Computed values

## Si2CN4 (silicon carbodiimide nitride) (Aea2, #41), Ti_i defect
r2SCAN meta-GGA results
shortest Ti–N bond length, q = +3: 2.11 angstrom
shortest Ti–N bond length, q = +2: 2.20 angstrom
shortest Ti–N bond length, q = +1: 2.04 angstrom
shortest Ti–C bond length, q = 0: 2.06 angstrom
shortest Ti–N bond length, q = -1: 2.10 angstrom
shortest Ti–C bond length, q = -2: 2.06 angstrom